[rev-vdW-DF2 on r²SCAN+rVV10 geometries] one Sc atom on free-standing pristine monolayer 1T-HfS2 (remark: the same calculation in r2SCAN+rVV10 missed its lab check; may not be converged): −ΔE_ads at the most stable site, relative to the free atom = 4.41 eV, ΔE_TS for atom permeation, referenced to the gas-phase atom = -1.44 eV
[ωB97M-V/SMD//B3LYP-D4] the aqueous cleavage of the Al-N bond of Al(OH)2(H2O)-NHAl(OH)2(H2O) (a cluster model of AlN) by HCl, 3 further explicit waters, etchant at 1 mol/L, its parts already together, direct path with no adduct (remark: this method missed its lab check; the metal has fewer neighbors than in many solids, so may react far more easily than its film; the metal may hold too few waters; ωB97M-V's barriers on metals are below measured ones; forms with a further bridge, which can be much lower, were left out): effective activation Gibbs energy at 25 °C (maximum rise above the lowest preceding minimum, reactants included) = 61.8 kJ mol⁻¹, log10 of the Eyring rate constant per bond (s⁻¹) at 25 °C and 1 M preassociated etchant = 2.0
[r²SCAN] Janus monolayer SiGeTe2 of SnS type with Si–Te in the top sublayer and Ge–Te in the bottom sublayer, in a form with the polar displacement turned along the zigzag axis, on the polar form's lattice (remark: not checked against measurements; the gap closes away from the polar form, so it's sensitive to the k-mesh; the gap closes, so it's sensitive to the k-mesh): E − E_polar = 166.54 meV per 4-atom cell
[r²SCAN] molybdenum phosphide in P-6m2, #187, free-standing (0001) slab, 3.02 nm thick,, 19 atomic layers, both faces Mo-terminated, with 5.5 H atoms/nm² adsorbed in an ordered layer on the top face, 300 K, current along [11-20], by projection on atomic spheres: layer-resolved ballistic conductance fraction (layer 6 from the top, P plane) = 0.5 %, layer-resolved ballistic conductance fraction (layer 7 from the top, Mo plane) = 8.1 %, layer-resolved ballistic conductance fraction (layer 8 from the top, P plane) = 0.5 %, layer-resolved ballistic conductance fraction (layer 9 from the top, Mo plane) = 7.9 %, layer-resolved ballistic conductance fraction (layer 10 from the top, P plane) = 0.5 %, layer-resolved ballistic conductance fraction (layer 11 from the top, Mo plane) = 8.0 %
[r²SCAN+rVV10//rev-vdW-DF2] dissociation step *Hf(NH2)Br3 → *HfBr3 + *NH2 on the (100) facet of HfN terminated by both Hf and N (remark: the same calculation in rev-vdW-DF2 missed its lab check): forward activation barrier from the adsorbed reactant = 1.57 eV
[r²SCAN+rVV10//rev-vdW-DF2] the reaction CH3C(CH)O* + O* → CH3C(C)O* + OH* on Pt(111) (remark: not checked against measurements): ΔE of reaction with adsorbates at infinite separation = -0.03 eV
[r²SCAN + defect scattering theory] Pd-Al compound Pd2Al3 in P-3m1, #164, C at a vacancy of Pd near Pd on Al's site, replacing one 2d Al atom (remark: not checked against measurements; less reliable, as a host atom has left its site): orientationally averaged specific residual resistivity (dilute limit) = 42.7 μΩ cm per at.%, residual resistivity increase per at.% of defects along [100], dilute limit = 33.4 μΩ cm per at.%, dilute-limit defect resistivity per at.% for current along c = 61.4 μΩ cm per at.%
[rev-vdW-DF2] Cu(acac)2 adsorbed on Al-terminated θ-CuAl2(001), acac: acetylacetonate (remark: the surface itself rearranges): maximum Cu–O bond distance in the adsorbate = 2.23 Å
[HSE] O vacancy defect near the interface of an amorphous SiO2 film with a β-Ga2O3(-201) substrate, 1.7 Å into the β-Ga2O3 from interface 2, at a site bonded to 3 Ga, Fermi level at the VBM of β-Ga2O3, against O2 molecules (remark: one site in one model; includes a wider rearrangement of the stack; not checked against measurements): formation energy (q = +1) = 0.92 eV
[ωB97M-V/SMD//B3LYP-D4] the second transition state in the aqueous oxidation of the Ge-Ge bond of Ge(GeH3)(OH)F-GeH3 (a cluster model of germanium) by HO2⁻, 3 further explicit waters, etchant at 1 mol/L, multistep oxidation; at this point: Ge-O forms, Ge-Ge breaks and O-O breaks (remark: probably too high, as this functional overestimates saddles with a long O-O bond): Ge–Ge(leaving group) Wiberg bond index = 0.61, intrinsic atomic orbital (IAO) charge on the Ge center = 1.11 e, IAO atomic charge on the departing Ge atom = 0.19 e
[PBEsol ΔSCF on r²SCAN+rVV10 geometries] bare Mo(110), C atom (bonded to 3 H and F) of intact adsorbed CH3F, coverage 0.89 per nm² (remark: its lab check passed, but had no case like this): C 1s binding energy (referenced to the Fermi level, calibrated to one measured line) = 286.81 eV
[transition-state theory on PBEsol with r²SCAN+rVV10's prefactor] single Co adatom on the Ta_0.75Ru_0.25 top layer of Ta(110) (remark: not checked against measurements; the added element's arrangement is assumed): rate constant k_hop(25 °C) per path, easiest direction = 2.0 s⁻¹, rate constant k_hop(100 °C) per path, easiest direction = 590 s⁻¹, rate constant k_hop(250 °C) per path, easiest direction = 380000 s⁻¹, rate constant k_hop(400 °C) per path, easiest direction = 1.4e+07 s⁻¹